At the r²SCAN level, a neutral vacancy on the Ge sublattice (V_Ge) (site 2 of 10) in Ge₁₀SiC (space group No. 8) (vs. pure elements, 36 atoms/cell) shows a formation energy of 2.49 eV.

At the HSE level, NiSe5SF2 (space group P1) (remark: doubtful: it includes the strain energy of another functional's geometry) shows a formation enthalpy of -0.54 eV/atom.

According to r²SCAN+SOC, neutral antisite P on the Pt sublattice (P_Pt) (next to 3 Sb) in ordered LaPtSb₀.₅P₀.₅ (space group No. 156) (24-atom supercell) has a density of states N(E) averaged over approximately E_F ± 0.4 eV of 0.435 states/eV per atom.

At the HSE level, the CsScMnBr₆ (112̄0) surface (space group No. 149) (film thickness 3.4 Å) shows a specific surface energy of 0.10 J m-2.